Calculated properties

crystal; space group; system; functional; remark; distance from the Ir atom to its nearest neighbour, As (charge 0) [Å]; displacement of the Ir atom from the lattice site (charge 0) [Å]; distance from the Ir atom to its nearest neighbour, As (charge -1) [Å]; displacement of the Ir atom from the lattice site (charge -1) [Å]
ordered AlSb0.75As0.25; P-43m; Ir_Al center, an ordered alloy; r²SCAN+rVV10; this charge state isn't settled; 2.42; 0.26; 2.43; 0.23